Computed values

| crystal | space group | theory | result |
|---|---|---|---|
| Hf₁₀Si₆C | P-31m | PET-MAD-S 1.6 (machine-learned potential) | elastic constant C44 84.28 GPa; Poisson's ratio (Hill average) 0.223; longitudinal speed of sound in a polycrystal 4.816 km/s; transverse speed of sound in a polycrystal 2.876 km/s; elastic Debye temperature 366.8 K |
| InGa₆P₇ | R3m | MACE-MPA-0 (machine-learned potential) | elastic constant C44 35.39 GPa; Poisson's ratio (Hill average) 0.281; Vickers hardness (empirical estimate) 5.975 GPa; longitudinal speed of sound in a polycrystal 5.631 km/s; transverse speed of sound in a polycrystal 3.108 km/s; elastic Debye temperature 369.6 K |
| Ta₄Co₃ | P6/mmm | MACE-MPA-0 (machine-learned potential) | elastic constant C44 61.45 GPa; Poisson's ratio (Hill average) 0.331; longitudinal speed of sound in a polycrystal 4.757 km/s; transverse speed of sound in a polycrystal 2.392 km/s; elastic Debye temperature 325.7 K |
| Cd5Hg2S7 | R3m | SevenNet-l3i5 (machine-learned potential) | elastic constant C44 13.07 GPa; Poisson's ratio (Hill average) 0.368; longitudinal speed of sound in a polycrystal 3.693 km/s; transverse speed of sound in a polycrystal 1.686 km/s; elastic Debye temperature 189.8 K |